First-principles data

## gas-phase reaction SiFI3 → SiFI2 + I
a collision-limit estimate on ωB97M-V//PBE0-D3(BJ) with Lindemann falloff results
remark: not checked against measurements
log10 of an upper bound on the rate constant in s⁻¹ (300 °C, in 100 Pa of N2): -10.3

## gas-phase reaction Pt(CH2CHCH2)2 → Pt(CH2CHCH2) + CH2CHCH2
a collision-limit estimate on r²SCAN-D4//PBE0-D3(BJ) with Lindemann falloff results
remark: not checked against measurements
log10 of an upper bound on the rate constant in s⁻¹ (300 °C, in 100 Pa of N2): -12.8

## gas-phase reaction Al(CH3O)I2 → AlI2 + CH3O
a collision-limit estimate on PBE0-D3(BJ) with Lindemann falloff results
remark: not checked against measurements
log10 of an upper bound on the rate constant in s⁻¹ (300 °C, in 100 Pa of N2): -20.1

## gas-phase reaction MoOCl3 → MoOCl2 + Cl
a collision-limit estimate on ωB97M-V//PBE0-D3(BJ) with Lindemann falloff results
remark: not checked against measurements
log10 of an upper bound on the rate constant in s⁻¹ (300 °C, in 100 Pa of N2): -13.0

## the gas-phase reaction CH3CH(CH3)NHCCH → CH3CHCH3 + CHCNH
a collision-limit estimate on CCSD(T)//PBE0-D3(BJ) with Lindemann falloff results
remark: not checked against measurements
log10 of an upper bound on the rate constant in s⁻¹ (300 °C, in 100 Pa of N2): -6.5

## gas-phase reaction Rh(EtCp)(chd) → Rh(cyclo[CH2CHCHCHCHCH])(EtCp) + H, chd: 1,3-cyclohexadiene
a collision-limit estimate on PBE0-D3(BJ) with Lindemann falloff results
remark: not checked against measurements
log10 of an upper bound on the rate constant in s⁻¹ (300 °C, in 100 Pa of N2): -13.1

## gas-phase reaction SiH3N(C(CH3)(NCH3))(CH3) → HMe-amd + SiH2, HMe-amd: N,N'-dimethylacetamidine
transition-state theory on ωB97M-V//PBE0-D3(BJ) with Lindemann falloff results
remark: this method missed its lab check on main-group rates; the saddle lies below the separated products
log10 of an upper bound on the rate constant in s⁻¹ (300 °C, in 100 Pa of N2): -6.2

## gas-phase reaction SiCl3OC(CH3)(CHC(CH3)(O)) → SiCl3OC(CH3)(CHC(CH2)(O)) + H
a collision-limit estimate on PBE0-D3(BJ) with Lindemann falloff results
remark: not checked against measurements
log10 of an upper bound on the rate constant in s⁻¹ (300 °C, in 100 Pa of N2): -17.2